When an O atom (bonded to 1 In, 1 Ga and 1 Zn at 1.79 to 2.05 Å) in a-InGaZnO$_4$ (cooling rate 3 K/ps) (quenched structure 2, no defects) is calculated with LAK on r2SCAN geometries (remark: such values missed their lab check; a learned potential made the glass), the C_Q(¹⁷O) is 4.04 MHz.